Simulation summary

We ran PET-OMat-S (machine-learned potential) on LaY2ScP4 (space group Imma) (Imma order with 62% unlike pairs) and found that its S-wave velocity of the polycrystalline material is 3.387 km/s and its Debye temperature from elastic wave velocities is 392.3 K. When PtGeS (space group Pca21) is calculated with r2SCAN meta-GGA, the S-wave velocity of the polycrystalline material is 2.986 km/s and the Debye temperature from elastic wave velocities is 383.3 K. When NdYIn2Al4 (space group P4/mmm) is calculated with r2SCAN meta-GGA, the S-wave velocity of the polycrystalline material is 3.197 km/s and the Debye temperature from elastic wave velocities is 377.6 K. When tetragonal TiMnPd6 intermetallic (space group P4/mmm, No. 123) (at a pressure of 10 GPa) is calculated with HSE06 hybrid DFT, the S-wave velocity of the polycrystalline material is 2.546 km/s and the Debye temperature from elastic wave velocities is 352.3 K. We ran DFT (PBEsol) on monoclinic calcium silver bismuth sulfide (Ca2AgBiS4) (space group P2/m, No. 10) and found that its S-wave velocity of the polycrystalline material is 2.440 km/s and its Debye temperature from elastic wave velocities is 289.3 K. We ran DFT (PBEsol) on monoclinic thallium rubidium potassium chloride (TlRbK2Cl4) (space group P2/m, No. 10) and found that its S-wave velocity of the polycrystalline material is 1.650 km/s and its Debye temperature from elastic wave velocities is 173.0 K. We ran DFT (PBEsol) on monoclinic yttrium scandium gallium nitride (YSc2GaN4) (space group Cm, No. 8) and found that its S-wave velocity of the polycrystalline material is 4.304 km/s and its Debye temperature from elastic wave velocities is 627.9 K. When tetragonal CoAl4Ni2Cu intermetallic (space group P4mm, No. 99) is calculated with r2SCAN meta-GGA, the S-wave velocity of the polycrystalline material is 3.822 km/s and the Debye temperature from elastic wave velocities is 554.1 K. We ran GAM on trigonal B6PAs3Sb2 (space group P3m1, No. 156) and found that its S-wave velocity of the polycrystalline material is 4.780 km/s and its Debye temperature from elastic wave velocities is 636.4 K. We ran DFT (PBEsol) on hexagonal Mn4C2PSe (space group P-6m2, No. 187) and found that its S-wave velocity of the polycrystalline material is 2.763 km/s and its Debye temperature from elastic wave velocities is 423.0 K. When monoclinic ordered Mg0.5Cd0.25Zn0.25O (space group Pm, No. 6) is calculated with DFT (PBEsol), the S-wave velocity of the polycrystalline material is 2.743 km/s and the Debye temperature from elastic wave velocities is 392.6 K. We ran SOGGA11 on monoclinic zinc aluminum tin nitride (ZnAl2SnN4) (space group Pm, No. 6) and found that its S-wave velocity of the polycrystalline material is 3.991 km/s and its Debye temperature from elastic wave velocities is 581.8 K. We ran DFT (PBEsol) on triclinic Li3TaNb2Co3Al3 (space group P1, No. 1) and found that its S-wave velocity of the polycrystalline material is 3.476 km/s and its Debye temperature from elastic wave velocities is 484.7 K. We ran DFT (PBEsol) on tetragonal Pt4Fe4Ga intermetallic (space group I4/mmm, No. 139) and found that its S-wave velocity of the polycrystalline material is 2.218 km/s and its Debye temperature from elastic wave velocities is 312.9 K. We ran DFT (PBEsol) on tetragonal CrAg3 intermetallic (space group I4/mmm, No. 139) and found that its S-wave velocity of the polycrystalline material is 2.156 km/s and its Debye temperature from elastic wave velocities is 284.0 K. We ran r2SCAN meta-GGA on orthorhombic ordered In0.8Ga0.2P0.8Sb0.2 (space group Imm2, No. 44) and found that its S-wave velocity of the polycrystalline material is 2.599 km/s and its Debye temperature from elastic wave velocities is 290.4 K. We ran DFT (PBEsol) on SnNi5 (space group P-62m) and found that its S-wave velocity of the polycrystalline material is 2.699 km/s and its Debye temperature from elastic wave velocities is 397.2 K. We ran DFT (PBEsol) on tetragonal Ir2CoAl4 intermetallic (space group P4/mmm, No. 123) (fixed Cu2CoAl4 cell) and found that its S-wave velocity of the polycrystalline material is 2.846 km/s and its Debye temperature from elastic wave velocities is 399.4 K. When rhombohedral iron cobalt fluoride (FeCoF6) (space group R-3, No. 148) is calculated with DFT (PBEsol), the S-wave velocity of the polycrystalline material is 2.772 km/s and the Debye temperature from elastic wave velocities is 386.1 K. We ran r2SCAN meta-GGA on trigonal AgNi3Cu2 intermetallic (space group P-3m1, No. 164) and found that its S-wave velocity of the polycrystalline material is 2.563 km/s and its Debye temperature from elastic wave velocities is 375.2 K. When tetragonal ordered Al0.8Ga0.2Sb (space group I-4, No. 82) is calculated with DFT (PBEsol), the S-wave velocity of the polycrystalline material is 2.555 km/s and the Debye temperature from elastic wave velocities is 274.9 K. When CoAuInSb (space group P-1) is calculated with PET-OMat-S (machine-learned potential), the S-wave velocity of the polycrystalline material is 1.659 km/s and the Debye temperature from elastic wave velocities is 203.9 K. We ran DFT-LDA on tetragonal Ru3Ni intermetallic (space group P4/mmm, No. 123) and found that its S-wave velocity of the polycrystalline material is 3.786 km/s and its Debye temperature from elastic wave velocities is 541.9 K. We ran DFT (PBEsol) on rhombohedral copper chromium niobium sulfide (Cu2Cr3NbS8) (space group R-3m, No. 166) and found that its S-wave velocity of the polycrystalline material is 2.965 km/s and its Debye temperature from elastic wave velocities is 387.9 K. We ran DFT (PBEsol) on orthorhombic ordered In0.2Al0.8P0.2As0.8 (space group Imm2, No. 44) and found that its S-wave velocity of the polycrystalline material is 3.070 km/s and its Debye temperature from elastic wave velocities is 356.2 K. When monoclinic Bi2YS4Cl (space group C2/m, No. 12) is calculated with DFT (PBEsol), the S-wave velocity of the polycrystalline material is 2.228 km/s and the Debye temperature from elastic wave velocities is 257.7 K. We ran r2SCAN meta-GGA on hexagonal TiCo7 intermetallic (space group P-6m2, No. 187) (remark: doubtful) and found that its S-wave velocity of the polycrystalline material is 1.901 km/s and its Debye temperature from elastic wave velocities is 288.0 K. When monoclinic iridium tin telluride (IrSnTe4) (space group C2, No. 5) is calculated with PET-MAD-S 1.6 (machine-learned potential), the S-wave velocity of the polycrystalline material is 1.411 km/s and the Debye temperature from elastic wave velocities is 154.4 K. When orthorhombic lithium gallium sulfide (LiGaS2) (space group Amm2, No. 38) is calculated with PET-OMat-S (machine-learned potential), the S-wave velocity of the polycrystalline material is 2.558 km/s and the Debye temperature from elastic wave velocities is 310.4 K. We ran GAM on monoclinic francium silver copper selenide (FrAg2CuSe2) (space group C2/m, No. 12) and found that its S-wave velocity of the polycrystalline material is 1.140 km/s and its Debye temperature from elastic wave velocities is 113.6 K. When tetragonal gadolinium manganese iridium arsenide (Gd2MnIr4As3) (space group P-4m2, No. 115) is calculated with r2SCAN meta-GGA, the S-wave velocity of the polycrystalline material is 2.224 km/s and the Debye temperature from elastic wave velocities is 284.9 K. We ran SevenNet-0 (machine-learned potential) on cubic copper gallium sulfide (CuGaS2) (space group F-43m, No. 216) and found that its S-wave velocity of the polycrystalline material is 2.200 km/s and its Debye temperature from elastic wave velocities is 273.8 K. As measured, CuGaS2 (I-42d) has a Debye temperature of 356 K (T to 0 K limit).